hexagonal Pd2Si (palladium silicide) in No. 189, Pd-rich by 0.2 at.%
functional: RPBE + dilute-defect thermodynamics
remark: the same calculation in r2SCAN missed its lab check on diffusion in compounds; the crystal distorts easily, so it may depend on the cell
in-plane (⟂ c) effective diffusion activation energy at 300 °C, Pd vacancy mechanism, including formation and migration terms: 2.11 eV
effective activation energy of diffusion perpendicular to the c axis at 300 °C, Pd interstitial mechanism, formation and migration included: 0.38 eV